First-principles data

We ran B2GP-PLYP-D3(BJ)//ωB97X-D3(BJ) on the gas-phase ion-pair formation e⁻ + ZnMe(NCO) → Zn(NCO)⁻ + CH3⁺ + e⁻ (remark: not checked against measurements) and found that its thermochemical threshold energy at 0 K is 10.82 eV.
We ran LAK on r2SCAN geometries on an In atom (neighbours O at 2.07, 2.09, 2.18, 2.23 and 2.59 Å; H at 1.83 Å; nearest metal Ga at 3.11 Å; 1.83 Å from the defect) at interstitial H (charge -1; as H on metal; nearest metals In at 1.8 Å, Zn at 2.0 Å, In at 2.2 Å, In at 2.7 Å and Zn at 2.8 Å) in amorphous InGaZnO4 (remark: such values missed their lab check, which had only other elements; a learned potential made the glass; usually not the lowest form at this charge; the sign means little, as η is near 1) and found that its quadrupole coupling C_Q of ¹¹⁵In is 282 MHz and its field-gradient asymmetry η is 0.91.
We ran r2SCAN with semicore states on an O atom (bonded to 2 Ga and 1 Zn at 1.82 to 1.98 Å) (the lower in coupling of 2 such) in a-GaZnO (Ga:Zn = 1:1) (quenched sample no. 2, free of defects) (remark: such values missed their lab check; a learned potential made the glass) and found that its quadrupole coupling C_Q of ¹⁷O is 4.45 MHz.
We ran ωB97X-D3(BJ) on gaseous RhI(PF3)2 and found that its dipole moment is 2.36 D.
When the O_i–O_i complex in α-Al2O3 (most favourable atomic arrangement for each defect charge) is calculated with DD-r2SCAN (remark: not checked against measurements), the relaxation volume (charge 0) is 24.4 Å³, the slope of the formation energy with tensile biaxial strain in the (001) plane (charge 0) is -328 meV/%, the slope of the formation energy with tensile strain under uniaxial stress along [100] (charge 0, minimum over orientations) is -129 meV/% and the slope of the formation energy with tensile strain under uniaxial stress along [100] (charge 0, maximum over orientations) is -109 meV/%.
We ran ωB97M-V//r2SCAN+rVV10 on the reaction Ni* + 2 F* + 2 Sn(acac)2(g) → Ni vacancy + Ni(acac)2(g) + 2 SnF(acac)(g) at a top Ni atom (originally bonded to 5 F) on NiF2 (110) (cell area 1.20 nm²) (remark: r2SCAN+rVV10 missed its lab check on which materials etch; another spin state is close in energy) and found that its overall reaction energy per atom removed is 3.73 eV.
We ran RPBE on r2SCAN geometries on the point defect Cu_V in trigonal V2N in P-31m (remark: not checked against measurements) and found that its solution energy (against bulk Cu and bulk V) is 2.63 eV.
We ran ωB97M-V//ωB97X-D3(BJ) on the gas-phase dissociation AlOF2⁻ → AlOF⁻ + F (remark: not checked against measurements) and found that its dissociation energy at 0 K is 6.79 eV.
We ran PBEsol ΔSCF on HSE06 geometries on an As atom (bonded to 1 Al at 2.43 Å, 1 Ga at 2.44 Å and 1 In at 2.61 Å; 4.5 Å from the defect's centre; 1.0 Å into the In0.5Ga0.5As from the interface) at an As dangling bond (backed by one Al, one Ga and one In) (charge -1; 0.8 Å into the In0.5Ga0.5As from the interface) in a stack of Al2O3 film on the As-terminated In0.5Ga0.5As(001) substrate (remark: atoms' shifts narrowly missed their lab check; one small model of the interface; the alloy is an ordered stand-in) and found that its core-level As 3d binding-energy shift (relative to the same atom without the defect) is -0.16 eV, its initial-state part of the As 3d shift (relative to the same atom without the defect) is -0.16 eV and its final-state (screening) part of the As 3d shift (relative to the same atom without the defect) is 0.00 eV.
When a lone Cu adatom at a B-type step edge on the Cu(111) surface is calculated with DFT-PBEsol (remark: the same calculation in r2SCAN+rVV10 missed its lab check on barriers), the hopping barrier on the upper terrace is 0.058 eV, the hopping barrier along the step's foot is 0.352 eV, the barrier for descending the step by a hop, from its upper edge is 0.540 eV, the Ehrlich-Schwoebel barrier by a hop (descent saddle less terrace saddle) is 0.477 eV, the barrier for descending the step by exchange, from its upper edge is 0.218 eV and the Ehrlich-Schwoebel barrier by exchange (descent saddle less terrace saddle) is 0.154 eV.
When an O atom (neighbours Ga at 1.81 Å (which has 3 O), Ga at 1.86 Å (4 O), Zn at 2.03 Å (3 O); 2.88 Å from the defect) at an O vacancy (charge +1; the missing O was bonded to 3 Ga; nearest metals Ga at 1.6 Å, Ga at 1.7 Å, Ga at 2.6 Å, Ga at 3.3 Å and Ga at 3.4 Å) in a-GaZnO (Ga:Zn = 5:1) is calculated with DFT (r2SCAN) (remark: a learned potential made the glass; the structure isn't a minimum in HSE06; this form is never the stable one in HSE06), the net s spin on the atom (in its PAW sphere) is 0.004 electrons and the net p spin on the atom (in its PAW sphere) is 0.107 electrons.
We ran LAK on r2SCAN geometries on a Ga atom (neighbours O at 1.84, 1.85 and 1.93 Å; nearest metal Ga at 2.99 Å; 1.6 Å from the defect) with the most spin in its sphere at an O vacancy (charge +1; the missing O was bonded to 1 In, 1 Ga and 1 Zn; nearest metals Ga at 1.6 Å, In at 2.0 Å, Zn at 2.4 Å, Zn at 3.2 Å and Zn at 3.3 Å) in a-InGaZnO (In:Ga:Zn = 1:1:2) (remark: a learned potential made the glass; this form is never the stable one in HSE06) and found that its net s spin on the atom (in its PAW sphere) is 0.099 electrons, its net p spin on the atom (in its PAW sphere) is 0.100 electrons and its net d spin on the atom (in its PAW sphere) is 0.003 electrons.
When substitutional silicon on an titanium site in a-Ti42Si8N50 (mean value over the sites sampled) is calculated with RPBE on r2SCAN geometries (remark: not checked against measurements; a learned potential made the glass; sites were chosen for an easy hop of the host's atom), the barrier to hop into a neighbouring Ti vacancy is 1.08 eV.
We ran PBEsol ΔSCF on r2SCAN geometries on a Ti atom (bonded to 5 O at 1.86 to 2.17 Å and 1 N at 2.24 Å; 4.7 Å from the defect's centre; 2.2 Å into the amorphous HfO2 from the electrode's outer plane) at F on N's site (in the electrode's outer plane) in a stack of TiN(001)–amorphous HfO2–TiN(001) junction with O added at an areal density of 5.2 nm⁻² (remark: atoms' shifts narrowly missed their lab check; one small model of the interface; the stack has a lower, rebuilt form; includes a wider rearrangement of the stack; atoms move off their sites; a final state screened by an electron from the metal, up to 1 eV under the poorly screened one) and found that its core-level Ti 2p binding-energy shift (relative to the same atom without the defect) is 0.46 eV, its initial-state part of the Ti 2p shift (relative to the same atom without the defect) is 0.74 eV and its final-state (screening) part of the Ti 2p shift (relative to the same atom without the defect) is -0.28 eV.
We ran rev-vdW-DF2//PBE0-D3(BJ) on the gas-phase reaction SiHBr3 → SiBr2 + HBr (remark: not checked against measurements) and found that its reaction enthalpy at 298 K is 192.8 kJ/mol.
We ran HSE06 on r2SCAN geometries on an O atom (neighbours Zn at 1.91 Å (which has 3 O), Zn at 1.99 Å (4 O), Zn at 2.14 Å (4 O), In at 2.32 Å (6 O); 2.78 Å from the defect) at an O vacancy (charge +1; the missing O was bonded to 1 In and 2 Zn; nearest metals Zn at 1.9 Å, Zn at 1.9 Å, In at 2.3 Å, Zn at 2.8 Å and Zn at 3.1 Å) in a-InGaZnO (In:Ga:Zn = 5:1:6) (remark: not checked against measurements; a learned potential made the glass; it may ionize in a larger cell; this form is never the stable one in HSE06) and found that its isotropic ¹⁷O hyperfine coupling is -43.4 MHz, its principal ¹⁷O hyperfine value (smallest in size) is -34.6 MHz, its principal ¹⁷O hyperfine value (middle in size) is -35.1 MHz and its principal ¹⁷O hyperfine value (largest in size) is -60.6 MHz.
When the gas-phase reaction As(NHtBu)3 → As(NH2)(NHtBu)2 + Me2C=CH2 is calculated with r2SCAN-D4//PBE0-D3(BJ) (remark: not checked against measurements), the reaction enthalpy at 298 K is 66.8 kJ/mol.
When polar orthorhombic (Pca21) HfO2 with Te on 12.5% of the cation sites (stress-free, one quasi-random Hf28Te4O64 cell, single domain, axis 1 the long one and 3 along the polarization as counted from fluorite) is calculated with hybrid DFT (HSE06) (remark: not checked against measurements), the elastic constant C44 is 97 GPa, the elastic constant C55 is 90 GPa and the elastic constant C66 is 104 GPa.
We ran ωB97M-V/SMD//B3LYP-D4 on the first transition state in the aqueous cleavage of the B-O bond of B(OH)2-OSi(OH)3 (a cluster model of borosilicate glass) by water (helped by NH3) (3 further explicit waters, etchant at 1 mol/L, associative path; at this point: B-O forms and H transfer) and found that its B-O Wiberg bond order (bond to the leaving group) is 0.89, its intrinsic atomic orbital charge on the central B is 0.92 e, its intrinsic atomic orbital charge on the leaving O is -0.88 e and its B-O Wiberg bond order (forming bond) is 0.28.
We ran rev-vdW-DF2 on Ir(C2H4)Cl2* → IrCl2* + C2H4* on Ir(111) (remark: this method puts whole depositions too far uphill; a bond is so stretched that an adsorbate may be little more than its pieces) and found that its reaction energy (each species adsorbed separately) is -0.19 eV.
When the gas-phase reaction Mo(CO)5(py) → Mo(CO)4(py) + CO (py: pyridine) is calculated with r2SCAN-D4//PBE0-D3(BJ) (remark: this method missed its lab check), the bond dissociation enthalpy at 298 K is 163.0 kJ/mol.
When the reaction Si-C + HBr → Si-Br + H-C of one molecule with one Si-C bond in a-SiBCN containing 8 at.% H (Si28B24N54C8H10 cell) (at a typical Si–C linkage of 1.96 Å, target Si bonded to 3 N and 1 C, leaving C to 1 B and 3 Si, with Si–C–X angles of 80°, 108° and 134°) is calculated with r2SCAN+rVV10 (remark: this method missed its lab check on reaction energies; the glass is a bond-switching model; other bonds change too; this glass's gap and easiest reactions may be those of defects; the molecule splits at another bond first), the free energy of reaction (each gas at 1 bar, 25 °C) is -1.00 eV, the free energy of reaction (each gas at 1 bar, 400 °C) is -0.38 eV and the free energy of reaction (each gas at 1 bar, 900 °C) is 0.43 eV.
When the etch step *HfF5 + HCl(g) → *HfF5-Cl + H (on 1 O) (HCl splitting its H-Cl bond) on amorphous HfO2 with 6.7 F/nm² (at a site where one Hf atom starts bonded to F at 1.89, F at 2.06, F at 2.09, F at 2.15, F at 2.16, O at 1.96 Å, 1.19 nm² cell) is calculated with transition-state theory on rev-vdW-DF2//r2SCAN+rVV10 (remark: not checked against measurements; one patch of a glass that a learned potential made; one site of one small amorphous model; the surface is metastable, as it has a lower form), the log10 of the rate of crossing the barrier in s⁻¹ (from the gas at 1 Torr, per free site, 25 °C) is 2.1, the log10 of the rate of crossing the barrier in s⁻¹ (from the gas at 1 Torr, per free site, 250 °C) is 2.2, the log10 of the rate of crossing the barrier in s⁻¹ (from the gas at 1 Torr, per free site, 600 °C) is 2.3, the log10 of the rate constant of crossing the barrier in s⁻¹ (from the adsorbed state, 25 °C) is 6.7, the log10 of the rate constant of crossing the barrier in s⁻¹ (from the adsorbed state, 250 °C) is 8.7 and the log10 of the rate constant of crossing the barrier in s⁻¹ (from the adsorbed state, 600 °C) is 9.8.
We ran hybrid DFT (HSE06) on the Al_Ti–V_O complex in rutile TiO2 (charge 0, spin 1/2, about C1 symmetry, nucleus: Ti with 6 O at 1.86 to 2.04 Å, 2.8 Å from the atom with the most spin) (remark: not checked against measurements) and found that its quadrupole coupling eQVzz/h of ⁴⁷Ti is 24.5 MHz and its field-gradient asymmetry η is 0.33.